NbCoSi<sub>2</sub> [P4/nmm, tetragonal]
functional: PET-OMat-S (machine-learned potential)
remark: without LO-TO splitting
highest zone-center phonon: 419 cm⁻¹

TiSnS<sub>4</sub> [P3m1, trigonal], under biaxial strain of -3% in the (0001) plane
functional: PET-OMat-S+D3(BJ) (machine-learned potential)
remark: without LO-TO splitting
highest zone-center phonon: 394 cm⁻¹